Calculated properties

formula, space group, functional, film's extinction coefficient k at 365 nm, film's refractive index n at 365 nm
Bi2O2Te, C2/m, "r2SCAN with the gap of HSE06, with independent particles", 2.24, 3.51
LiIn₃AlGeSb₃, "Cm, no. 8", "r2SCAN with the gap of HSE06, with independent particles", 2.36, 4.14
Sc₂Ti₅O₁₃, "P1̄, no. 2", "r2SCAN with the gap of HSE06, with independent particles", 0.00, 2.57
SrRh2Al4Si2, P4/mmm, "r2SCAN, with independent particles", 2.58, 2.49
MnCoSi4, Cmce, "r2SCAN with the gap of HSE06, with independent particles", 2.24, 3.88
Fe₃O₂(O₂)₃, "R3̄m, no. 166", "r2SCAN, with independent particles", 1.03, 1.71
MoTeSe, "R3m, no. 160", "r2SCAN with the gap of HSE06, with independent particles", 2.34, 3.83
Ge₃Se₂S, "Pnma, no. 62", "r2SCAN+rVV10 with the gap of HSE06, with independent particles", 1.77, 3.94
SrOs3RhB4, P-1, "r2SCAN, with independent particles", 2.50, 3.27
NiGeTe, "P2₁3, no. 198", "r2SCAN, with independent particles", 3.54, 2.29
Sc₃Rh₄In, "Im3̄m, no. 229", "r2SCAN, with independent particles", 1.72, 3.15
Ba₆Pb₁₀Zr₅O₁₆Se₄S₆, "I4/mmm, no. 139", "r2SCAN with the gap of HSE06, with independent particles", 2.51, 3.36
Ti₂O₂Te, "P4₂/nmc, no. 137", "r2SCAN+U with the gap of HSE06, with independent particles", 0.62, 2.53
Re₃H, "P3̄m1, no. 164", "r2SCAN, with independent particles", 3.49, 4.21
Sc₄MgRu₅, "P4/mmm, no. 123", "r2SCAN, with independent particles", 2.16, 3.19